According to optB88-vdW//rev-vdW-DF2, breakdown of Rh(CH$_{2}$CHCH$_{2}$)$_{3}$* into Rh(CH$_{2}$CHCH$_{2}$)$_{2}$* and CH$_{2}$CHCH$_{2}$* on an Rh(111) surface carrying a preadsorbed I layer of 3.8 atoms per nm² (1.57 nm² cell) (remark: the same calculation in rev-vdW-DF2 missed its lab check on clean surfaces' barriers; only an estimate, as no saddle converged) has an activation barrier relative to the adsorbed reactant of 0.18 eV and a reverse barrier height, E$_{b}$,rev, from products at infinite separation on the surface of 2.04 eV.